DFT results

r2SCAN+rVV10 gives Cs₂GeOS₂ (space group No. 12) an electron mass (at 15° from c) of 0.35 m_e, an electron mass (at 15° from the normal to the bc plane) of 0.45 m_e and an electron mass (along b) of 0.71 m_e. r2SCAN meta-GGA predicts that La₃Zn₈In₃ (space group No. 71) has a states at the Fermi level of 0.43 per eV per atom. r2SCAN meta-GGA predicts that ScHfTi (space group Cmcm) has an electrons per atom (filled shells, Sc 3d) of 1.9, a band centre from the Fermi level (filled shells, Sc 3d) of -0.98 eV, an electrons per atom (filled shells, Hf 5d) of 3.2, a band centre from the Fermi level (filled shells, Hf 5d) of -1.38 eV, an electrons per atom (filled shells, Ti 3d) of 2.8 and a band centre from the Fermi level (filled shells, Ti 3d) of -1.20 eV. r2SCAN meta-GGA gives AlB2-type ZrB₂ a bulk modulus of 243 GPa. Experiment gives it a bulk modulus of 218 GPa. r2SCAN meta-GGA predicts that Ti₂V₁₁ (space group No. 166) has a magnetisation of 0.093 T and a spin polarisation at Fermi level of -6 %. r2SCAN meta-GGA gives CaAu₆In₅ (space group No. 12) a colour CIELAB (L*) of 89, a colour CIELAB (a*) of 0.00, a colour CIELAB (b*) of 2 and a colour CIELAB (C*) of 2. r2SCAN meta-GGA predicts that Sr₂Ir₅B₄ (space group No. 69) has a field gradient Vzz (Sr) of -8.30 ×10²¹ V/m², a field gradient's asymmetry (Sr) of 1, a quadrupole coupling size (Sr) of 61.2 MHz, a highest NQR line (Sr) of 9.33 MHz, a field gradient Vzz (B) of 0.80 ×10²¹ V/m² and a field gradient's asymmetry (B) of 0.70. HSE06 hybrid DFT gives LiY2MoO6 (space group P21/c) a theoretical band gap of 1.78 eV. r2SCAN meta-GGA gives Ni₆InSb (space group No. 25) a colour CIELAB (L*) of 79, a colour CIELAB (a*) of 0.00, a colour CIELAB (b*) of 11 and a colour CIELAB (C*) of 11. HSE06 hybrid DFT predicts that Rb₂CeNpN₄ (space group No. 10) has a theoretical band gap of 2.18 eV. r2SCAN meta-GGA gives Bi(SO4)F (space group Pnma) an electron effective mass of 1.30 electron masses. r2SCAN shifted to the HSE06 gap gives Li₂PbMg₃O₆ (space group No. 12) a refractive index at 589 nm (along b) of 1.92, a refractive index at 589 nm (nearly perpendicular to the bc plane) of 1.93 and a refractive index at 589 nm (at 7° from c) of 1.98. r2SCAN meta-GGA gives Sc₆PtAs₂S₃ (space group No. 12) a mean interband ε2 from 800 to 2500 nm of 23. r2SCAN meta-GGA gives TiPd₄Sn (space group No. 12) a states at the Fermi level per eV per atom of its element (Ti 3d) of 1.06, a states at the Fermi level per eV per atom of its element (Pd 4d) of 0.26, a states at the Fermi level per eV per atom of its element (Sn 5s) of 0.087 and a states at the Fermi level per eV per atom of its element (Sn 5p) of 0.43. r2SCAN meta-GGA gives Rb₂HfO₂(OH)₂ (space group No. 12) a distance to the next valence band of 0.22 eV. r2SCAN meta-GGA predicts that CaPd6Si4 (space group P-6m2) has a colour CIELAB (L*) of 74, a colour CIELAB (a*) of 2, a colour CIELAB (b*) of -3 and a colour CIELAB (C*) of 4. HSE06 hybrid DFT predicts that Ti2Se3S (space group Pm) has a theoretical band gap of 0.00 eV. r2SCAN meta-GGA gives SrCuGaF₆ (space group No. 5) a quadrupole coupling size (Cu) of 22.7 MHz, a highest NQR line (Cu) of 11.8 MHz, a field gradient Vzz (Ga) of -2.14 ×10²¹ V/m², a field gradient's asymmetry (Ga) of 0.17, a quadrupole coupling size (Ga) of 8.85 MHz and a highest NQR line (Ga) of 4.45 MHz. r2SCAN+U shifted to the HSE06 gap gives orthoferrite TbFeO₃ a refractive index at 589 nm (along a) of 2.29, a refractive index at 589 nm (along b) of 2.24 and a refractive index at 589 nm (along c) of 2.27. r2SCAN+rVV10 gives Ta₂Te (space group No. 129) an elastic constant (C11) of 186 GPa, an elastic constant (C12) of 85.4 GPa, an elastic constant (C13) of 37.1 GPa, an elastic constant (C33) of 70.5 GPa, an elastic constant (C44) of 11.0 GPa and an elastic constant (C66) of 72.4 GPa. r2SCAN meta-GGA predicts that ZrCoAl (space group No. 189) has a quadrupole coupling size (Al) of 3.33 MHz and a highest NQR line (Al) of 0.977 MHz. r2SCAN meta-GGA predicts that Sr₂PdSn₆ (space group No. 164) has a width of hyperbolic range of 0.00 eV and a mean interband ε2 from 800 to 2500 nm of 45. r2SCAN meta-GGA gives Mg₈IrPd₂ (space group No. 71) an interband ε2 (3 eV) of 9.4 and an interband ε2 (5 eV) of 3.6. r2SCAN meta-GGA gives K3Hg3(SO3)2Br5 (space group Pnma) a volume of 23.4 Å³ per atom. r2SCAN + spin-orbit coupling gives KLu(SeO₄)₂ (space group No. 148) a r2SCAN gap with the coupling of 4.66 eV. HSE06 hybrid DFT gives C₂₀H₂₄F₆N₆O₂Si (space group No. 2) a theoretical least direct gap of 3.72 eV and a theoretical band gap with spin-orbit coupling of 3.65 eV. r2SCAN meta-GGA predicts that LaRh₂Pt (space group No. 166) has a permittivity at 633 nm (ε1) of -7.4 and a permittivity at 633 nm (ε2) of 28. r2SCAN+U+rVV10 gives TlFeCl₅ (space group No. 2) a magnetic moment of 0.00 μB per atom. r2SCAN meta-GGA predicts that Ca₂Mg(BO₃)₂ (space group No. 12) has an electron effective mass of 0.98 electron masses. r2SCAN shifted to the HSE06 gap + spin-orbit coupling gives BiGeSbO₆ (space group No. 163) an onset of direct absorption at 1 per μm of 3.57 eV, a theoretical onset above band gap of 0.34 eV, an onset of direct absorption at 10 per μm of 3.98 eV, a direct absorption at 589 nm of 0.00 per μm and an efficiency of an ideal solar cell 0.5 μm thick by direct absorption of 0.8 %. r2SCAN+rVV10 predicts that BaCuScTe₃ (space group No. 63) has a mean Bader basin volume (Ba) of 27.5 Å³, a mean Bader basin volume (Cu) of 15.5 Å³, a mean Bader basin volume (Sc) of 11.9 Å³ and a mean Bader basin volume (Te) of 39.6 Å³. r2SCAN+rVV10 predicts that Cs₂ZnGeTe₄ (space group No. 121) has an energy above hull of 13 meV/atom, a cohesive energy of 2.90 eV/atom, a density of 5.22 g/cm³ and a formation energy with spin-orbit coupling of -0.733 eV/atom.